β-Si3N4 (space group P63/m), Mg on Si's site next to a vacancy of N, charge +1, on the N site with 3 Si at 1.73 Å by r²SCAN (remark: such values missed their lab check) => N 1s initial-state CLS (binding-energy scale, perfect-crystal reference) of one atom at a distance of 3.7 Å from the defect centre 1.60 eV